DFT results

- monoclinic Sb2SiO5 (space group C2/c): PBEsol electronic contribution to the dielectric constant 3.81, lowest optical phonon frequency at Γ 25 cm-1, ω_max(Γ) with LO–TO splitting 1061 cm-1, mean infrared-active phonon frequency 103 cm-1
- monoclinic YBi2O3Cl3 (space group P21/m): r²SCAN electronic contribution to the dielectric constant 4.82
- hexagonal CsNaAc2O4 (space group P63/mmc): r²SCAN electronic contribution to the dielectric constant 3.62, lowest optical phonon frequency at Γ 18 cm-1, ω_max(Γ) with LO–TO splitting 452 cm-1, mean infrared-active phonon frequency 133 cm-1, ionic dielectric constant ε_ion 16.8
- half-Heusler ScPtSb (space group F-43m): r²SCAN electronic contribution to the dielectric constant 15.98, lowest optical phonon frequency at Γ 154 cm-1, ω_max(Γ) with LO–TO splitting 236 cm-1
- tetragonal barium hafnium sulfide (space group I4/mcm): r²SCAN electronic contribution to the dielectric constant 7.77
- K2AuBi (space group Cmcm): r²SCAN electronic contribution to the dielectric constant 8.10
- CsLuF4 (space group Cmcm): r²SCAN electronic contribution to the dielectric constant 2.07, lowest optical phonon frequency at Γ 45 cm-1, ω_max(Γ) with LO–TO splitting 536 cm-1
- Hg3(SCN)Cl2 (space group I4/mmm): r²SCAN electronic contribution to the dielectric constant 4.62, lowest optical phonon frequency at Γ 17 cm-1, ω_max(Γ) with LO–TO splitting 2225 cm-1
- orthorhombic Zr(CN2)2 (space group Pbcn): r²SCAN electronic contribution to the dielectric constant 4.65
- cubic potassium hexafluorobismuthate (space group Ia-3): r²SCAN electronic contribution to the dielectric constant 2.14
- rhombohedral antimony telluroiodide (space group R3m): HSE06+D3 electronic contribution to the dielectric constant 12.61, lowest optical phonon frequency at Γ 72 cm-1, ω_max(Γ) with LO–TO splitting 198 cm-1
- orthorhombic Al(SCN)Cl2 (space group Pmc21): r²SCAN electronic contribution to the dielectric constant 3.29